First-principles data

RPBE on r2SCAN geometries predicts that substitutional Ru on the Al sublattice at an anti-phase boundary on (110) in rhodium aluminide (RhAl) (space group Pm-3m, #221) (with a shift of 1/2[1-11], after sliding sideways from the ideal structure) (remark: not checked against measurements) has a segregation energy (on the site nearest the fault plane, negative if bound) of -0.542 eV.
r2SCAN+rVV10 gives trimethyl(pyrrolidino)silane adsorbed on 4H-SiC(0001), with one OH on each top Si atom (coverage 1.02 per nm², intact) (remark: not checked against measurements; an idealized termination) an adsorption energy (negative if bound) of -0.68 eV.
HSE06-D3(BJ)//r2SCAN+rVV10 gives the reaction AlCl3(g) → AlCl2* + Cl* (dissociative adsorption; AlCl2 goes to the N atom and Cl to the Ga atom) at two bonded surface atoms (bare Ga and bare N) on clean GaN(11-20) (1.14 nm² cell) (remark: r2SCAN+rVV10 missed its lab check on barriers) an activation barrier (from the adsorbed state) of 1.62 eV, a transition-state energy (relative to the separated reactants) of -2.07 eV and a reverse barrier of 0.17 eV.
dielectric-dependent range-separated hybrid r2SCAN gives N on S's site in free-standing monolayer 2H-MoS2 a highest stable charge of 1 e and a lowest stable charge of -1 e.